{"compound": "ordered Cd0.25Zn0.75S0.5Te0.5", "space_group": "Pm", "system": "neutral antisite Te on the Cd sublattice, 32-atom supercell", "method": "HSE", "mean outward shift of the defect site's first shell of neighbours [Å]": 0.148, "largest shift of a host atom [Å]": 0.415}
{"compound": "ordered PbZr0.5Ti0.5O3", "space_group": "Cm", "system": "neutral vacant Pb site (5-fold site), 40-atom supercell", "method": "HSE", "mean outward shift of the defect site's first shell of neighbours [Å]": 0.201, "largest shift of a host atom [Å]": 0.569}
{"compound": "CrV5", "space_group": "P6_3/mmc", "system": "neutral vacant vanadium site (16-fold site), 36-atom supercell", "method": "r²SCAN", "mean outward shift of the defect site's first shell of neighbours [Å]": 0.025, "largest shift of a host atom [Å]": 0.121}
{"compound": "AsIn6P2Sb3", "space_group": "Pm", "system": "neutral antisite Sb on the In sublattice (site 1 of 6), 24-atom supercell", "method": "r²SCAN", "mean outward shift of the defect site's first shell of neighbours [Å]": 0.080, "largest shift of a host atom [Å]": 0.180}
{"compound": "Cd2HgMg3S6", "space_group": "Cm", "system": "neutral vacant S site (site 2 of 6), 36-atom supercell", "method": "r²SCAN", "mean outward shift of the defect site's first shell of neighbours [Å]": -0.255, "largest shift of a host atom [Å]": 1.260}
{"compound": "TaPd9Ga2", "space_group": "P4/mmm", "system": "neutral Ta vacancy, 48-atom cell", "method": "r²SCAN", "mean outward shift of the defect site's first shell of neighbours [Å]": 0.038, "largest shift of a host atom [Å]": 0.287}
{"compound": "C3Si2Zr", "space_group": "Pmm2", "system": "neutral antisite C on the Si sublattice (site 3 of 3), 24-atom supercell", "method": "r²SCAN", "mean outward shift of the defect site's first shell of neighbours [Å]": -0.250, "largest shift of a host atom [Å]": 0.294}
{"compound": "BiF6Rb3", "space_group": "R3", "system": "neutral vacant Rb site (site 2 of 3), 30-atom supercell", "method": "HSE", "mean outward shift of the defect site's first shell of neighbours [Å]": 0.179, "largest shift of a host atom [Å]": 1.210}
{"compound": "YB", "space_group": "Cmcm", "system": "neutral B vacancy, 36-atom cell", "method": "r²SCAN", "mean outward shift of the defect site's first shell of neighbours [Å]": 0.194, "largest shift of a host atom [Å]": 0.200}
{"compound": "Sc3Pd2NiSn3", "space_group": "P-62m", "system": "neutral Sc vacancy, 27-atom cell", "method": "r²SCAN", "mean outward shift of the defect site's first shell of neighbours [Å]": -0.015, "largest shift of a host atom [Å]": 0.161}
{"compound": "Nb3Mo3AgAl", "space_group": "R3", "system": "neutral Nb-on-Mo antisite, 32-atom cell", "method": "r²SCAN", "mean outward shift of the defect site's first shell of neighbours [Å]": 0.016, "largest shift of a host atom [Å]": 0.047}
{"compound": "Al4IrNiRu2", "space_group": "R-3m", "system": "neutral vacant Al site (14-fold site), 32-atom supercell", "method": "r²SCAN", "mean outward shift of the defect site's first shell of neighbours [Å]": -0.021, "largest shift of a host atom [Å]": 0.041}
{"compound": "La2Cu4Zn3In", "space_group": "P-4m2", "system": "neutral Cu vacancy (site 3 of 3), 30-atom cell", "method": "r²SCAN", "mean outward shift of the defect site's first shell of neighbours [Å]": -0.359, "largest shift of a host atom [Å]": 1.124}
{"compound": "Cu2MgO4", "space_group": "I4_1/amd", "system": "neutral vacant Mg site, 28-atom supercell", "method": "r²SCAN", "mean outward shift of the defect site's first shell of neighbours [Å]": 0.188, "largest shift of a host atom [Å]": 0.237}
{"compound": "Al2TaZn", "space_group": "P4/mmm", "system": "neutral antisite Ta on the Al sublattice, 32-atom supercell", "method": "r²SCAN", "mean outward shift of the defect site's first shell of neighbours [Å]": 0.005, "largest shift of a host atom [Å]": 0.060}
{"compound": "Au2CaSr2", "space_group": "P4/mbm", "system": "neutral vacant Sr site, 40-atom supercell", "method": "r²SCAN", "mean outward shift of the defect site's first shell of neighbours [Å]": 0.138, "largest shift of a host atom [Å]": 0.306}